Calculated properties

With hybrid DFT (HSE06), we obtain for Ba2Al2O5 in Immm a computed band gap of 3.86 eV.
Calculations on C10H4N2S2 in P-1, No. 2 with DD-r2SCANH yield a computed band gap of 3.71 eV.
With r2SCAN+SOC, we obtain for Ga4AlN3As2 in Cm (on the lattice of In4AlN3As2) a computed band gap of 0.00 eV.
With DFT (r2SCAN), we obtain for MgFeCl6 in R-3 (spins ferromagnetic) a computed band gap of 0.00 eV.
Calculations on Ga1 Ti1 Zn1 in P6_3/mmc, No. 194 with HSE12s yield a computed band gap of 0.00 eV.
With DFT (r2SCAN), we obtain for ordered PtSe0.125S0.875 in P1, No. 1 (-0.8% uniaxial strain parallel to [010]) a computed band gap of 0.32 eV.
Calculations on Co2Pd2Pt in I4mm with DFT-PBEsol yield a computed band gap of 0.00 eV.
With DFT (LDA), we obtain for K1 S1 in P6_3/mmc, No. 194 (initially NiAs-type) a computed band gap of 0.00 eV.